Computed values

Calculations on a 3-atom Re cluster on bare β-Si3N4(0001) (unreacted with the surface) with DFT (PBEsol) (remark: the same calculation in r2SCAN+rVV10 missed its lab check; the surface is metastable, as it has a lower form) yield an energy of the heaped or upright form less the flat-lying form of 1.68 eV.
With rev-vdW-DF2, we obtain for a 5-atom Sb nanocluster on a bare rutile TiO<sub>2</sub>(110) support (unreacted on the surface) (remark: the same calculation in r2SCAN+rVV10 missed its lab check; depends on the slab's thickness) an energy of the heaped or upright form less the flat-lying form of -0.74 eV.